Formula, Symmetry, Case, Functional, Remark, Result
vapor-phase BCl3 addition to VOCl3 producing V(BCl2O)Cl4, -, -, CCSD(T)//ωB97X-D3(BJ), "not checked against measurements; its basis overbinds saddles with such heavy atoms, so the barrier is probably too low", enthalpy of the singlet transition state for step 2 of 2 relative to the separated reactants at 298 K 60.0 kJ/mol
rutile TiO2 with 1 Sr for Ti and 2 Ta for Ti in 16 formula units, -, "lowest arrangement found, stress-free, space group P1, the ideal rutile cell's axes a ≤ b, single domain at 0 K and fixed strain", PBEsol, "the same calculation in r2SCAN+rVV10 missed its lab check; the rutile cell can't hold a distortion that may lower it; the cell is polar, so this may be a frozen ferroelectric's response; undoped rutile TiO2 comes out much too soft", smallest principal value of the zero-frequency dielectric tensor 106; intermediate principal static dielectric constant 133; static dielectric constant ε_s (largest principal component) 220
amorphous indium-zinc oxide (2:1 In:Zn), -, "In atom (bonded to 4 O and 1 H; to 4 O without the defect; 1.95 Å from the defect) at an O vacancy holding one H (charge -1; as H on metal; the missing O was bonded to 3 In; nearest metals In at 1.7 Å, In at 1.9 Å, In at 2.2 Å, In at 3.3 Å and In at 3.7 Å)", r²SCAN, "such values missed their lab check, which had only other elements; a learned potential made the glass; it may ionize in a larger cell; metals trap two of the electrons, and in HSE06 such forms are almost never as stable as charge +1", ¹¹⁵In quadrupolar coupling constant C_Q -248 MHz; quadrupolar asymmetry parameter η_Q 0.13
Si-N bond scission by aqueous HF in Si(OH)3-NH2 (a model cluster for Si3N4), -, "with 2 extra explicit water molecules and 1 M etchant, via an associative route", PBE0-D3(BJ)/SMD//B3LYP-D4, this method missed its lab check, Gibbs free energy of association of the separated reactants into the reactant complex at 25 °C -4.8 kJ/mol; Gibbs free energy of the first transition state (Si-F bond formation) relative to the separated reactants at 25 °C 17.9 kJ/mol; Gibbs energy of the addition intermediate at 25 °C measured from the isolated reactants -43.0 kJ/mol; free energy of the second transition state (Si–N bond breaking) relative to the isolated reactants at 25 °C -19.2 kJ/mol; Gibbs free energy of the product complex relative to the separated reactants at 25 °C -55.6 kJ/mol
amorphous indium-gallium oxide (2:1 In:Ga), -, "In atom (bonded to 6 O; 2.75 Å from the defect) at interstitial H (charge +1; as a hydroxyl; nearest metals In at 2.5 Å, In at 2.7 Å, Ga at 2.7 Å, In at 2.7 Å and In at 2.9 Å)", LAK on r2SCAN geometries, "such values missed their lab check, which had only other elements; a learned potential made the glass", ¹¹⁵In quadrupolar coupling constant C_Q 141 MHz
elementary step cyclo[CH2CH2CHCHCH]* → c-C5H6* + H* on Ti5Si3(0001) (Si/Ti termination), -, -, RPBE//rev-vdW-DF2, not checked against measurements; the program warned about an electronic state, "reaction energy relative to isolated adsorbed species, without coadsorbate interactions -0.74 eV"
interstitial O atom in the vicinity of the a-HfO2/a-InGa3Zn2O8 interface, -, "0.3 Å from interface 1 on the a-InGa3Zn2O8 side, q = +1: 1 O + 2 Zn neighbours, q = -2: 2 Hf + 2 Zn neighbours", TASK, one site in one model; shallow levels aren't counted; includes a wider rearrangement of the stack, "lowest-formation-energy charge state with the Fermi level at the valence band edge of amorphous InGa3Zn2O8 1 e; q(E_F = E_CBM), a-InGa3Zn2O8 -2 e"
O vacancy near the interface of HfO2 on SiO2 on Si(001), -, "1.8 Å into amorphous HfO2 from interface 3 (the second SiO2/HfO2 interface), site bonded to 3 Hf", r²SCAN, one site in one model; the glass itself may hold the carrier; a lower structure may be missing; the same calculation in HSE06 missed its lab check, energy of the +2/+1 charge transition level above the valence-band maximum of silicon 0.65 eV
the gas-phase oxidative addition RhCl3 + Si2H6 → Rh(SiH3)2Cl3, -, -, transition-state theory with Eckart tunneling on PW6B95-D3(BJ)//ωB97X-D3(BJ), "the same calculation in ωB97M-V missed its lab check on rates; in ωB97M-V at 300 °C it's limited by collisions, so only an upper bound; a ground state's spin is unsure; one step's saddle wasn't found in DFT; needs a change of spin, so may be far slower; overstated, as the saddle lies below the reactants; may be far slower at low pressure; a path in another spin may be far faster", log10 of the high-pressure-limit rate constant (cm³ molecule⁻¹ s⁻¹) for the triplet pathway at 100 °C -9.5; log10 of the high-pressure-limit rate constant (cm³ molecule⁻¹ s⁻¹) for the triplet pathway at 200 °C -9.4; log10 of the high-pressure-limit rate constant (cm³ molecule⁻¹ s⁻¹) for the triplet pathway at 300 °C -9.4; log10 of the high-pressure-limit rate constant (cm³ molecule⁻¹ s⁻¹) for the triplet pathway at 400 °C -9.4
zinc-blende GaAs, F-43m, "Ta on Ga's site, charge +2, no free-carrier scattering, 1e20 defects/cm³", r2SCAN + T-matrix and Boltzmann transport, this method missed its lab check on dopants that give free carriers; the defect's scattering is probably a little low, mean phonon-defect scattering rate at 0.5 THz (force-constant perturbation only) 0.056 ns⁻¹; mean phonon-defect scattering rate at 1 THz (force-constant perturbation only) 1.2 ns⁻¹; mean phonon-defect scattering rate at 1.5 THz (force-constant perturbation only) 9.8 ns⁻¹; mean phonon-defect scattering rate at 2 THz (force-constant perturbation only) 43 ns⁻¹; mean phonon-defect scattering rate at 3 THz (force-constant perturbation only) 47 ns⁻¹; mean phonon-defect scattering rate at 4 THz (force-constant perturbation only) 36 ns⁻¹
"•N≡Ga3 dangling bond with an added F, near the interface of SiO2 on polar-face Al0.25Ga0.75N", -, "interface 2 (SiO2 on N-polar Al0.25Ga0.75N(000-1)), 1.1 Å into the Al0.25Ga0.75N", HISS, one site in one model; a metastable level in HSE06; a lower structure may be missing; the carrier is trapped on other atoms nearby; the same calculation in HSE06 missed its lab check, +2/+1 CTL relative to the Al0.25Ga0.75N VBM 0.05 eV; +1/0 CTL relative to the Al0.25Ga0.75N VBM 1.11 eV
"tetragonal (P42/nmc) Hf0.5Zr0.5O2 with Al on 3.12% of the cation sites, Gd on 3.12% of the cation sites and compensating vacancies on 1.56% of the O sites", -, "stress-free, one quasi-random Hf15Zr15AlGdO63 cell", r2SCAN+rVV10, -, "effective coordination number of Gd 7.8; d_mean(Gd), bond length 2.349 Å; effective coordination number of O 3.2; d_mean(O), bond length 2.127 Å"
free-standing (101) slab of nonpolar orthorhombic (Pbcn) HfO2 with 8 cation layers, -, "indexed with a = 4.9 Å, b = 5.7 Å, c = 5.2 Å, coverage of 2 H2O per 41 Å² on each surface", r2SCAN+rVV10, this method missed its lab check, "γ_surf (mean of both faces, relative to the crystal and free H2O at 0 K) 0.4 J/m²"
hydroxylated (101) face of α-cristobalite SiO2 with 4.9 OH nm⁻² present as single silanols, -, "band of the O-H stretch of weakly hydrogen-bonded OH bonded to Mo and Si (one mode per cell) at the reacting site after the step O-MoOCl3* + H → O-MoOCl2* + HCl (earlier: MoOCl4 binds at O-H and loses Cl as HCl), A_cell = 1.6 nm²", r2SCAN+rVV10, the product may have lower forms, mean bond length ⟨r⟩ of the stretching bonds 0.975 Å; Cartesian IFC between the bonded atoms in the bond direction 44.5 eV/Å²; H-bond length d(H···O) 2.35 Å
CHC adsorbate on Rh(100), -, -, r2SCAN+rVV10//rev-vdW-DF2, the same calculation in rev-vdW-DF2 missed its lab check, formation energy w.r.t. CH4(g) + H2(g) 1.89 eV
LN, R3c, "LiNbO3-type, equibiaxial tensile strain in the (11-20) plane, relaxed along the plane normal", r²SCAN, past the first instability in r2SCAN, average in-plane true stress at 8% biaxial strain 12.2 GPa; average in-plane true stress at 10% biaxial strain 12.9 GPa; average in-plane true stress at 12% biaxial strain 13.3 GPa; average in-plane true stress at 13.3% biaxial strain 13.5 GPa; average in-plane true stress at 14% biaxial strain 13.4 GPa; average in-plane true stress at 15% biaxial strain 13.0 GPa
pristine Mo(110) slab, -, "band of the Mo-C stretch of C bonded to three Mo and O (one mode per cell) at the reacting site after the step CoCp(CO)2 → Co(C5H5)(CO)* + CO*, A_cell = 1.1 nm²", PBEsol, not checked against measurements; the product may have lower forms, out-of-plane IR intensity per cell 0.2 km/mol
gaseous VCl3(NiPr2)⁺, -, "singlet, cation of: trichloro(diisopropylamido)vanadium", B2GP-PLYP-D3(BJ)//ωB97X-D3(BJ), the ion is at best metastable, electronic energy of the triplet state with respect to the singlet state 1.56 eV
aqueous [Hg(SO4)(OH)(H2O)2]⁻, -, "seesaw, singlet, ligand bound by 1 sulfuryl O; ligand, in any protonation state: sulfate", B3LYP-D4/C-PCM with 12 explicit outer waters, -, mean Hg–O(sulfuryl) bond length 2.083 Å; d_avg(Hg–OH) 2.046 Å; mean Hg–O(aqua) distance 2.683 Å; number of hydrogen bonds donated to outer-sphere water molecules 5; number of H-bonds accepted by the solute from the outer waters 8
gas-phase dissociative ionization e⁻ + AsMe2(NEt2) → AsMe(NEt2) + CH3⁺ + 2 e⁻, -, -, r2SCAN-D4//ωB97X-D3(BJ), not checked against measurements, thermochemical threshold E_th(0 K) 12.46 eV
zinc-blende Si0.5Ge0.5, -, "point defect Ag_Si, an ordered alloy, charge 0, spin 1/2, about Cs symmetry, nucleus: Si with 4 Ge at 2.36 to 2.40 Å, 4.78 Å from the atom with the most spin", HSE06, not the lowest state that a search found; not HSE06's ground state; may be spin-contaminated; sensitive to the k-mesh, Voronoi atomic spin population ρ -0.016 electrons; site-projected net spin of s character (PAW sphere) -0.002 electrons; p-orbital spin population in the atom's PAW sphere -0.009 electrons; integrated d spin density inside the atomic PAW sphere 0.001 electrons
"Al,Nb-codoped polar orthorhombic HfO2 (Pca2₁) with 6.25% Al and 6.25% Nb on the cation sites", -, "polar-phase (001) in-plane lattice, ε_∥ = 0%, this phase in its lowest-energy epitaxial orientation, single quasirandom Hf28Al2Nb2O64 supercell", r2SCAN+rVV10, not checked against measurements, shortest pseudocubic lattice parameter 4.979 Å; b_pc (a_pc ≤ b_pc ≤ c_pc) 5.022 Å; longest pseudocubic axis 5.235 Å
Mn substituting for Ni at the Σ9 (221)[1-10] symmetric tilt grain boundary in CsCl-type NiAl, -, 1.35 solute atoms per nm², LDA, a lower structure may exist, magnetic moment of the Mn solute 2.31 Bohr magnetons
"SiH2I2 on NH2/H-terminated Si(100)-(2×1), one of each per dimer, with the NH2 groups all on one side of the dimer row", -, "non-dissociative adsorption, θ = 0.85 nm⁻²", r2SCAN+rVV10, "at best metastable, as a reacted form is lower in r2SCAN+rVV10", net QTAIM charge of the adsorbate -0.02 e; change in vacuum level on adsorption 1.21 eV
amorphous indium-gallium oxide (1:5 In:Ga), -, "O atom (bonded to 3 Ga at 1.83 to 1.96 Å), melt-quench model no. 6, without defects", LAK on r2SCAN geometries, such values missed their lab check; a learned potential made the glass, ¹⁷O NMR quadrupolar coupling parameter C_Q 5.71 MHz
a-Ga2O3, -, "O atom (bonded to 3 Ga; 2.55 Å from the defect) at an O vacancy holding one H (charge -1; as H on metal; the missing O was bonded to 3 Ga; nearest metals Ga at 2.0 Å, Ga at 2.0 Å, Ga at 2.6 Å, Ga at 2.7 Å and Ga at 3.0 Å)", r²SCAN, such values missed their lab check; a learned potential made the glass; metals trap two of the electrons, ¹⁷O NMR quadrupolar coupling parameter C_Q 3.74 MHz; quadrupolar asymmetry parameter η_Q 0.10
"NH2/NH-terminated β-Si3N4(0001) (6.0 NH2/nm², 6.0 NH/nm²)", -, "etch step (*N)2ZrF2 + HF(g) → (*N)ZrF3 + *NH (HF breaking the Zr-N back bond; once the site has reacted with 1 HF; Zr in place of the reacting Si atom; the site also has a dative bond to *NH; the site also has a dative bond to *NH2), 1.50 nm² slab model", r2SCAN+rVV10, this method missed its lab check on barriers; a higher saddle may lie on the way; the saddle covers only a later part of the step; the saddle may be that of another motion, ΔE‡ relative to the initial state of the path 0.44 eV; energy of the transition state with respect to the infinitely separated reactants -0.62 eV; overall activation barrier ΔE‡ (largest uphill difference between any state and a subsequent one) 0.44 eV
the gas-phase dissociative electron attachment e⁻ + Fe(CO)3(py) → Fe(CO)2(py)⁻ + CO, -, py: pyridine, B2GP-PLYP-D3(BJ)//ωB97X-D3(BJ), not checked against measurements; spin-contaminated; a ground state's spin is unsure, thermochemical threshold E_th(0 K) 1.04 eV
ordered Hf0.5Zr0.5O2, Pc, "(C_O–H_i) defect complex, 2Hf+2Zr-coordinated O site (mean 2.19 Å), net spin polarization 1 μB in the 0 charge state and 0 μB in the -1 charge state, 0 state taken in its metastable configuration", r²SCAN, one charge is never the lowest (negative U); such energies were too low in their lab check, "E_em^vert (e⁻ capture, initial q = 0) 1.66 eV; E_opt (vertical), electron photoionization to the conduction band from charge -1 3.63 eV"
amorphous In-Ga-Zn-O (In:Ga:Zn = 3:2:1), -, "O atom (bonded to 2 In and 2 Ga; 3.51 Å from the defect) at an O vacancy with two H 2.1 and 4.1 Å away (charge +2; as one H on metal and a hydroxyl; the missing O was bonded to 1 In and 2 Ga; the metals nearest to the vacant site are Ga at 2.4 Å, In at 2.5 Å, Ga at 2.6 Å, In at 3.2 Å and In at 3.3 Å)", LAK on r2SCAN geometries, such values missed their lab check; a learned potential made the glass, ¹⁷O NMR quadrupolar coupling parameter C_Q -2.72 MHz
bare w-ZnO(10-10), -, "Cl atom (in BCl2; bonded to B) of reacted BCl3 (split into BCl2 (on O and Zn) and Cl (on Zn)), adsorbed at a surface density of 0.75 × 10¹⁴ per cm²", HSE06 ΔSCF on r2SCAN+rVV10 geometries, "its lab check passed, but had no case like this; other products may be lower", BE(Cl 2p3/2) relative to E_vac of the surface prior to adsorption (single-line experimental calibration) 205.70 eV
amorphous In-Zn oxide (In:Zn = 1:5), -, "In atom (bonded to 6 O; 3.91 Å from the defect) at an O vacancy (charge +2; the missing O was bonded to 4 Zn; nearest metals Zn at 1.9 Å, Zn at 2.0 Å, Zn at 2.1 Å, Zn at 2.9 Å and Zn at 3.3 Å)", r²SCAN, "not checked against measurements; a learned potential made the glass; without the cell's charged background, about 0.2 eV higher per unit of positive charge; with the core hole its sign may differ", "initial-state In 1s core-level shift (CLS) from the mean In binding energy in the defect-free film -0.72 eV; ΔE_B(In 1s, initial state) with respect to the same site in the defect-free cell -0.18 eV"